Computed values

| Compound | Symmetry | System | Functional | Remark | Result |
|---|---|---|---|---|---|
| Ga6P2AsSb3 | P3m1 | +1% biaxial strain in the (0001) plane | PBEsol | - | volume 25.1 Å³ per atom |
| cubic NbCu3 | Pm-3m | on the lattice of NbRu3 | PBEsol | doubtful | magnetic moment 0.39 μB per atom |
| perovskite-type Mn4C | Pm-3m | - | SevenNet-l3i5 (machine-learned potential) | - | longitudinal speed of sound in a polycrystal 5.008 km/s; transverse speed of sound in a polycrystal 3.110 km/s; elastic Debye temperature 463.6 K |
| cubic Li3VTe4 | P-43m | - | r²SCAN+SOC | - | formation energy -0.74 eV per atom |
| Cs2PtF6 | Fm-3m | - | HSE06 | - | theoretical band gap 4.90 eV |
| rhombohedral VPt2S6 | R-3 | spins ferromagnetic | r²SCAN+rVV10 | - | magnetic moment 0.12 μB per atom |
| tetragonal UFeGa5 | P4/mmm | +2% uniaxial strain along [110] | PBEsol | - | spin polarisation near the Fermi level 4.76 %; uniaxial stress, positive in tension 2.895 GPa |
| HfV | Pm-3m | spins up-up-down-down | WC | - | density of states within about 0.4 eV of the Fermi level 1.340 states/eV per atom; largest spin moment on one atom 1.540 μB; energy relative to the parallel start -82.04 meV per V atom |
| hexagonal Sc6PtSe2 | P-62m | - | WC | - | theoretical band gap 0.00 eV |
| tetragonal MgGa6Al | P4/mmm | - | OFR2 | doubtful: it includes the strain energy of another functional's geometry | formation energy 0.04 eV per atom |
| Mo2ZrS3Te3 | P3m1 | - | SG4 | doubtful: it includes the strain energy of another functional's geometry | formation energy -0.57 eV per atom |
| BaCuPO4 | I-4 | - | SevenNet-l3i5 (machine-learned potential) | without LO-TO splitting | highest zone-center phonon 952 cm⁻¹ |